DFT results

Task: estimate the r2SCAN result for Fe2Pd3Pt4 [C2/m].
Answer: dNN(Pd–Pd) 2.70 Å, NN Fe–Pt separation 2.71 Å and NN Pd–Pt separation 2.71 Å